First-principles data

Task: estimate the PBEsol ΔSCF on r2SCAN+rVV10 geometries result for a surface Zr atom (bonded to 6 O; 1.4 Å below the adsorbate-free surface's top heavy atom) beside intact adsorbed SiMe3(NMe2) on hydroxylated m-ZrO2(-111) slab with 4.5 bridge-bonded OH per nm² of surface (surface concentration Γ = 0.75 nm⁻²) (remark: its lab check passed, but had no case like this; a bond of the surface opens; less sure for a transition metal in a compound).
Answer: EB(Zr 3d5/2) − EB(substrate Zr 3d5/2) 0.26 eV